compound & space group & case & method & remark & formation energy [eV] \\
\hline
MgRuAs & No. 62 & neutral nitrogen in an interstitial position, 24-atom simulation cell, with respect to the elemental phases & MACE-MPA-0 (machine-learned potential) & - & 0.62 \\
Ti$_3$AgAl$_4$ & No. 10 & neutral silver vacancy defect, 32-atom simulation cell, with respect to the elemental phases & LDA & doubtful: it includes the strain energy of another functional's geometry & 1.11 \\